Simulation summary

RaSnTeO6 (space group P312); r2SCAN shifted to the HSE06 gap; ordinary refractive index at 589 nm: 1.82; refractive index n in the crystallographic c direction at λ = 589 nm: 1.80